compound, system, functional, remark, result
4L-MoSe2 (AbA/CaC/AcA/CaC), "stacking sequence read from the bottom up, capital letters denote anions", r2SCAN+rVV10, not checked against measurements, interlayer binding energy (per interface) 21.99 meV/Å²; electrostatic potential step (vacuum above minus below) 48.8 mV; out-of-plane 2D polarization (positive upward) 0.432 pC/m
"InGaZnO4 (amorphous, low density, 5.24 g/cm³)", "In atom (neighbours O at 2.11, 2.12, 2.12, 2.22 and 2.24 Å; nearest metal Ga at 3.35 Å; 4.34 Å from the defect) at an O vacancy (charge +1; the missing O was bonded to 1 In, 1 Ga and 2 Zn; nearest metals In at 1.9 Å, Zn at 2.3 Å, Zn at 2.4 Å, Ga at 2.7 Å and Zn at 3.6 Å)", LAK on r2SCAN geometries, not checked against measurements; a learned potential made the glass; the isotropic part lacks core polarization; this form is never the stable one in HSE06, isotropic ¹¹⁵In hyperfine coupling 56.1 MHz; principal ¹¹⁵In hyperfine value (smallest in size) 55.6 MHz; principal ¹¹⁵In hyperfine value (middle in size) 55.9 MHz; principal ¹¹⁵In hyperfine value (largest in size) 56.7 MHz
"SiCl3* on Si-terminated TiSi2(021) (C49 phase, cell with a < c < b)", -, r2SCAN+rVV10//rev-vdW-DF2, the same calculation in rev-vdW-DF2 missed its lab check, "formation energy (against HCl(g), SiH4(g) and H2(g)) -3.39 eV"
"amorphous SiO2 after drying, with 1.4 free OH/nm² and exposed, strained Si centers", "O atom (in C2H4O; bonded to C, and to Si of the surface) of reacted MeCHO (inserted into a surface Si-O bond), surface coverage 0.69 nm⁻²", HSE06 ΔSCF on r2SCAN+rVV10 geometries, "its lab check passed, but had no case like this; one small patch, and a learned potential made the glass; the surface is metastable, as it has a lower form; other products may be lower", "core-level O 1s binding energy (from the vacuum level of the adsorbate-free surface, calibrated to one measured line) 537.97 eV; core-level O 1s binding-energy shift (relative to the substrate's own line) -0.19 eV"
the aqueous cleavage of the Si-N bond of Si(NH2)3-NHSi(NH2)3 (a cluster model of silicon nitride) by HF2⁻, "3 further explicit waters, etchant at 1 mol/L, associative path", PBE0-D3(BJ)/SMD//B3LYP-D4, "this method missed its lab check; probably overstates the barrier, as another protonated group would leave first; ωB97M-V's Si-N barriers are far below those from measured etch rates", "Gibbs energy barrier at 25 °C (largest rise from the reactants or any minimum reached first) 51.7 kJ/mol; log10 of the Eyring rate per bond in s⁻¹ (25 °C, 1 mol/L of etchant) 3.7"
phenol adsorbed on bare anatase TiO2(101), "coverage 0.86 per nm², intact", r2SCAN+rVV10, -, adsorption energy (negative if bound) -1.18 eV
Zn on B's site in free-standing monolayer h-BN, -, dielectric-dependent range-separated hybrid r2SCAN, the conduction band edge is a weakly bound state; such values missed their lab check, transition level below conduction band (+1/0) 6.78 eV; transition level below conduction band (0/-1) 4.70 eV
AlH(CH3) adsorbed on the Al/Co-terminated CoAl(110) surface, -, rev-vdW-DF2, -, net Bader charge on the adsorbate 0.69 e; work function change on adsorption (one adsorbate per 0.91 nm²) -0.32 eV; highest harmonic wavenumber of the adsorbate 3024 cm-1
amorphous Al2O3 with 7.2×10¹⁴ OH/cm², "MoCl5 adsorbed on a full inhibitor layer of ethanethiol (bound by EtSH + OH* → C2H5S* + H2O; 4.5 per nm²), less one molecule per cell,, A = 1.11 nm² per cell", HSE06-D3(BJ)//r2SCAN+rVV10, not checked against measurements; one patch of a glass that a learned potential made; the slab has a lower form, molecular adsorption energy (negative if bound) -1.57 eV
"w-AlN(0001) capacitor (Pt(001) electrodes, shorted, V = 0)", "8 cation planes in the film, lattice mismatch taken up by straining the fcc platinum, sharp-interface monodomain model", r2SCAN+rVV10, not checked against measurements, lower principal strain of the electrode to fit the film (positive if tensile) -3.5 %; higher principal strain of the electrode to fit the film (positive if tensile) -2.5 %
(441)/(-2-25) asymmetric tilt boundary with a Σ11 misorientation about [1-10] in face-centred cubic Ag, -, DFT-PBEsol, the same calculation in r2SCAN missed its lab check; a lower structure may exist; may depend on the cell's size, grain boundary energy 0.505 J/m²
Ir(111)-(2×2) with 0.25 ML of O in fcc sites, "surface Ir atom (bonded to 9 Ir, and to N of the adsorbate; 1.1 Å below the adsorbate-free surface's top heavy atom) beside intact adsorbed trisilylamine, surface coverage 0.98 nm⁻²", r2SCAN ΔSCF on r2SCAN+rVV10 geometries, "its lab check passed, but had no case like this; at best metastable, as a reacted form is lower", "core-level Ir 4f7/2 binding energy (from the Fermi level, calibrated to one measured line) 60.33 eV; core-level Ir 4f7/2 binding-energy shift (relative to the substrate's own line) -0.47 eV; initial-state part of the Ir 4f7/2 shift (relative to the substrate's own line) -0.51 eV; final-state (screening) part of the Ir 4f7/2 shift (relative to the substrate's own line) 0.04 eV"